First-principles data

At the HSE06 level, Cs₄Mg₃CdF₁₂ in R-3m shows a computed band gap of 7.75 eV.
According to HSE06, C₉H₁₁ClN₄ in P-1 has a computed band gap of 3.99 eV.
At the r²SCAN level, ScHf2Ir3 in P4/mmm shows a computed band gap of 0.00 eV.
According to HSE06, CoIn₂O₄ in Fd-3m has a computed band gap of 2.43 eV.
At the r²SCAN level, TaPd₅Cu₂ in I4/mmm shows a computed band gap of 0.00 eV.
According to HSE06, LaInSe₂ in R-3m has a computed band gap of 1.43 eV.
According to r²SCAN, Yb(SeO₃)F in P-1 has a computed band gap of 0.70 eV.
According to r2SCAN+U, NaPu₂F₈ in P-1 has a computed band gap of 0.00 eV.
At the r2SCAN+U level, NaCrF₆ in P-1 shows a computed band gap of 0.85 eV.
At the HSE06 level, TlNbCl₆ in C2/c shows a computed band gap of 3.17 eV.
According to HSE06, Cs₃YAc₂S₆ in C2/m has a computed band gap of 3.42 eV.
At the r²SCAN level, Ca₃AgSn₁₂ in P4/mmm shows a computed band gap of 0.00 eV.
At the r2SCAN+rVV10 level, RbMgZnCl₅ in C2/c shows a computed band gap of 5.15 eV.
According to HSE06, C₇H₅NdO₇S in P-1 (remark: 4f levels left out) has a computed band gap of 4.39 eV.
At the HSE06 level, RbIF₆ in R-3 shows a computed band gap of 5.20 eV.
At the GW (G0W0 from r2SCAN) level, Nb₂Co₂InSb in I-42d shows a computed band gap of 0.91 eV.
At the r²SCAN level, GeAs₂O₇ in P-1 shows a computed band gap of 3.49 eV.
According to r²SCAN, Ni₄GaSb₁₂ in Im-3 has a computed band gap of 0.00 eV.
According to HSE06, Ca2Pd2Sn in Immm has a computed band gap of 0.00 eV.
According to r²SCAN, NaNbF₅ in C2/c has a computed band gap of 0.71 eV.
At the r2SCAN+rVV10 level, KZnInCl₄ in P2₁/m shows a computed band gap of 3.84 eV.
At the r²SCAN level, Ba₄Pd₃Ag in Pmm2 shows a computed band gap of 0.00 eV.
According to HSE06, LaAgSnSe₃ in P2₁/m has a computed band gap of 1.64 eV.
At the HSE06 level, MgMnGa₂O₆ in R3 shows a computed band gap of 4.12 eV.
According to HSE06, Zn₂MnS₃ in Cc has a computed band gap of 3.46 eV.
According to HSE06, Ba₄MnGa₂S₆F₄ in Cmce has a computed band gap of 3.88 eV.
At the HSE06 level, hexagonal LiBH4 in P63mc shows a computed band gap of 8.13 eV.
At the HSE06 level, Rb₂AuBr in Cmcm shows a computed band gap of 0.71 eV.
At the HSE06 level, MgNb₃S₆ in P6₃22 shows a computed band gap of 0.00 eV.
According to HSE06, CsAg₂NbBr₈ in P-1 has a computed band gap of 0.77 eV.
At the HSE06 level, PdSnSe in P2₁3 shows a computed band gap of 0.00 eV.
At the r²SCAN level, SrRhPdSi2 in I-4m2 shows a computed band gap of 0.00 eV.